Simulation summary

With r2SCAN with HSE06 band edges, we obtain for a Co substitutional on Ti (CoTi) in rutile (titania) (in the growth that favours it most, with chemical potentials relative to the elements of -1.77 eV for Co and -7.76 eV for Ti) (remark: not converged with the cell's size; not checked against measurements) a charge-state -3 formation energy (EF at the VB maximum) of 7.34 eV. Calculations on the gas-phase dissociation Y(NH2)(OEt)2⁺ → Y(NH2)(OEt) + OEt⁺ (rearranged) with ωB97M-V//ωB97X-D3(BJ) (remark: not checked against measurements) yield a dissociation energy D_0 of 3.12 eV. With r2SCAN+rVV10//rev-vdW-DF2, we obtain for HCHO* → HCO* + H* on Ru(0001) precovered with 1.3 dmbd nm⁻² (1.59 nm² cell, dmbd: 2,3-dimethylbutadiene) (remark: the same calculation in rev-vdW-DF2 missed its lab check on clean surfaces' barriers; an adsorbed state may be short-lived) a transition-state energy relative to the separately adsorbed products of 0.44 eV. With RPBE//rev-vdW-DF2, we obtain for the reaction Si2Cl6* → SiCl2SiCl3* + Cl* on Co/Si-terminated CoSi(100) precovered with 6.8 Cl per nm² (1.17 nm² cell) a transition-state energy referenced to the vapour-phase reactant of 4.37 eV. With HSE06-D3(BJ), we obtain for the band of the Si-N stretch of NH2 bonded to Si (3 modes per cell) on β-Si3N4(10-10) with surface densities of 4.5 nm⁻² for NH2 and 4.5 nm⁻² for NH (1.3 nm² cell) (remark: not checked against measurements) an IR intensity per cell with the field normal to the surface of 230 km/mol. Calculations on a defect pair of a C substitutional on O and a Sn substitutional on Hf (CO–SnHf) in baddeleyite-type hafnium dioxide (on the O site with 3 Hf neighbours at a mean 2.08 Å, net spin 2 μB at charge 0 and 1 μB at charge -1, in a metastable form at charge -1) with r2SCAN (remark: one charge is never the lowest (negative U); the spin is unsure; the host also self-traps holes; such energies were too low in their lab check) yield an Eem for hole capture at q = -1 (vertical, if radiative) of 1.43 eV and a vertical photoionisation energy for hole release from charge state 0 of 3.40 eV. Calculations on the reaction O-H* + Sn(NMe2)4 → O-Sn(NMe2)3* + HNMe2 (first ligand exchange) on hydroxylated monoclinic ZrO2(-111) surface bearing 4.5 bridging OH per nm² (1.33 nm² cell) with RPBE//r2SCAN+rVV10 (remark: not checked against measurements; includes a rearrangement of the surface) yield an E(pre-reaction complex) − E(surface) − E(gas-phase reactant) of 0.86 eV. With PBEsol ΔSCF on r2SCAN+rVV10 geometries, we obtain for a C atom (bonded to 2 H and 2 C) of intact adsorbed CpH on Ir(111)-(2×2)-O (θ = 1/4, fcc sites) (coverage 0.98 per nm²) (remark: its lab check passed, but had no case like this; a bond of the surface opens) a binding energy of the C 1s photoemission line (zero at the Fermi level, calibrated using one measured line) of 284.20 eV. Calculations on subsurface interstitial F under the Cu(100) surface (1.7 F atoms/nm², most stable site 2.15 to 4.3 Å deep) with rev-vdW-DF2 (remark: this method missed its lab check on pure metals) yield a solution energy E_sol of F relative to HF(g) − ½ H2(g) (E_sol < 0 exothermic) of 2.71 eV. With harmonic transition-state theory on r2SCAN+rVV10//rev-vdW-DF2, we obtain for the reaction Cu(hfac)(vtms)* → Cu(vtms)* + hfac* on Al-terminated θ-CuAl2(001) precovered with 13.7 H per nm² (1.83 nm² cell, hfac: hexafluoroacetylacetonate, vtms: vinyltrimethylsilane, SiC5H12) (remark: the same calculation in rev-vdW-DF2 missed its lab check on clean surfaces' barriers; the surface itself rearranges; the layer rearranges into a higher form than its reference, and a lower one may exist; may include a further rebuilding of the surface; may be too fast, as any rise to the separated fragments isn't counted) a log10 of the reactive sticking probability at 300 °C, assuming no blocking by the layer of 0.0. With r2SCAN, we obtain for a C vacancy near the interface of SiO2 on 4H-SiC(11-20) (0.7 Å into the 4H-SiC from interface 1, at a site bonded to 4 Si) (remark: one site in one model; includes a wider rearrangement of the stack; not converged with the cell's size; the same calculation in HSE06 missed its lab check) a thermodynamic transition level ε(+2/+1) relative to the 4H-SiC valence band maximum of 0.73 eV. Calculations on a Pb substitutional on Ga (PbGa) in ordered Ga0.875Al0.125As [F-43m] (an ordered alloy, on the 4a site with 4 As neighbours at a mean 2.46 Å) with HSE06 (remark: spin-orbit coupling matters here, and is left out; this method missed its lab check) yield a (+1/0) defect level above the top of the valence band of 1.41 eV and a (+1/0) defect level below the bottom of the conduction band of 0.08 eV. With PBEsol, we obtain for a CuInP2S6-type monolayer of CuBiP2Se6 in its polar form (the polar form is taken with its dipole pointing up, in an applied vertical field D/ε0, positive upward, atoms held fixed) (remark: not checked against measurements) an electronic polarizability per area α⊥/ε_0 (from the slope of the potential step versus applied field) of 5.64 angstrom. With r2SCAN+rVV10, we obtain for atomic nitrogen on clean a-Al2O3 (coverage 0.90 per nm²) (remark: one small patch, and a learned potential made the glass) a distortion energy of the surface on adsorption of 0.75 eV, an adsorbate-slab interaction energy, excluding deformation energies of -1.97 eV, a dispersion component of the adsorption energy from the nonlocal correlation functional of -0.06 eV, a zero-point vibrational energy difference upon adsorption of 0.08 eV and a highest adsorbate harmonic frequency of 901 cm⁻¹. Calculations on P on N's site next to S on N's site in wurtzite GaN [P63mc] (charge +1) with r2SCAN (remark: such values missed their lab check, which had only other elements) yield a Ga 2p initial-state CLS (binding-energy scale, perfect-crystal reference) of one atom at a distance of 1.5 Å from the defect centre of 0.91 eV, an initial-state Ga 2p core-level binding-energy shift relative to the perfect crystal, averaged over 2 atoms 2.7 Å from the defect center of 0.45 eV, an initial-state Ga 2p core-level binding-energy shift relative to the perfect crystal, averaged over 2 atoms 2.8 Å from the defect center of 0.85 eV, a Ga 2p BE shift vs. the defect-free crystal in the initial-state approximation (single atom 3.7 Å from the defect centre, 3rd highest in value of 3 environments at this distance) of 0.38 eV, an initial-state Ga 2p core-level shift (ΔBE) from pristine bulk for one atom in the shell 3.7 Å from the defect center, ranked 2nd of the shell's 3 site classes by decreasing value of 0.48 eV and an initial-state Ga 2p ΔBE referenced to the defect-free host (1 atom, distance to defect center 3.7 Å, algebraic maximum over 3 nonequivalent sites at that distance) of 0.83 eV. Calculations on C on Al's site near the interface of amorphous Al2O3 on amorphous InGaZnO4 (0.1 Å into the amorphous Al2O3 from interface 2, at a site bonded to 4 O, Fermi level at the VBM of amorphous InGaZnO4, against graphite and fcc Al) with HISS (remark: one site in one model; includes a wider rearrangement of the stack; not converged with the cell's size; a hybrid's energy for a metal is a doubtful reference; not checked against measurements) yield a formation energy, charge state +1 of 2.53 eV. Calculations on HfO2:Tm (Pca2₁, 6.25% cation-site substitution, 1.56% of O sites vacant for charge balance) (stress-free, one quasi-random Hf30Tm2O63 cell, single domain, axis 1 the long one and 3 along the polarization as counted from fluorite) with PBEsol (remark: not checked against measurements) yield a piezoelectric strain constant d33 of -2.0 pm/V, a piezoelectric strain constant d31 of -2.1 pm/V, a piezoelectric strain constant d32 of -2.0 pm/V, a piezoelectric strain constant d15 of -2.2 pm/V, a piezoelectric strain constant d24 of 7.6 pm/V and an effective piezoelectric coefficient d33,f of a clamped film along c of -3.28 pm/V. Calculations on the band of the rock of CH3 bonded to N (the 2nd highest in wavenumber of 4 such; one mode per cell) at the reacting site after the step Hf-O-H* + SiH(NMe2)3 → Hf-O-SiH(NMe2)2* + HNMe2 (earlier: HfCl4 binds at O-H and loses Cl as HCl, then H2O replaces the grafted group's Cl with OH, releasing HCl (three times)) on hydroxylated α-cristobalite SiO2(101) (single silanols, 4.9 OH/nm²) (1.6 nm² cell) with PBEsol (remark: not checked against measurements; the product may have lower forms; rough, from few k-points) yield an IIR per cell (in-plane, x + y) of 12 km/mol. With rev-vdW-DF2, we obtain for the band of the symmetric Rh-F stretch of F bonded to three Rh (one mode per cell) at the reacting site after the step MoF6 → MoF5* + F* on bare Rh(111) (1.0 nm² cell) (remark: such values missed their lab check in r2SCAN+rVV10; the product may have lower forms) a harmonic vibrational frequency of 358 cm⁻¹. Calculations on In_i migration in alpha-quartz germanium oxide (path: the lowest for long-range travel along one line, charge +3) with HSE06 (remark: an unconfirmed saddle; not checked against measurements) yield a diffusion barrier of 0.39 eV. Calculations on a defect pair of a B substitutional on Si and a N substitutional on C (BSi–NC) in 3C-silicon carbide (3C polytype, charge 0, C3v symmetry, atom: the defect's B, with 3 C as neighbours) with RPBE at r2SCAN's lattice yield a highest local vibrational mode (LVM) frequency with only this atom allowed to move of 732 cm⁻¹. Calculations on the reaction C=C + NH3 → C(NH2)-CH of one molecule with one C=C bond in hydrogenated amorphous carbon with 36 atomic percent hydrogen (simulated as C96H54) (at one 1.32 Å bond picked as typical, with the attacked C bonded to 3 C, and the double bond's other C to 3 C at angles of 116° and 126° to the bond) with r2SCAN+rVV10 (remark: this method missed its lab check on reaction energies; the glass is a bond-switching model) yield an energy change on reaction, starting from the free gas and the gas-free glass (negative when favoured) of 1.29 eV. Calculations on a loss peak (mostly the O-H stretch of hydrogen-bonded OH bonded to Ga and In) in the infrared difference spectrum (after less before, reacting groups only, field normal to the surface, 20 cm-1 line width) of the step O-H* + O-AlMe2* → (O)2AlMe* + CH4 (earlier: AlMe3 monomer binds at O-H and loses Me as CH4) on a-InGaZnO4 surface at a coverage of 6.9 OH/nm² (1.2 nm² cell) with r2SCAN+rVV10 (remark: such values missed their lab check in r2SCAN+rVV10; one small patch, and a learned potential made the glass; noisy force constants; the product may have lower forms) yield a harmonic vibrational frequency of 3444 cm⁻¹. Calculations on a La substitutional on Ga (LaGa) in alpha-gallia [R-3c] (neutral, La relaxed off the site, 1e20 defects/cm³, averaged over directions) with HSE06 (partly with r2SCAN force constants) + T-matrix and Boltzmann transport (remark: the same calculation in r2SCAN missed its lab check; the change in the bonds probably reaches beyond the atoms calculated) yield a phonon heat conductivity at a temperature of 200 K of 18.6 W/m-K, a phonon heat conductivity at a temperature of 400 K of 9.18 W/m-K and a phonon heat conductivity at a temperature of 600 K of 6.30 W/m-K.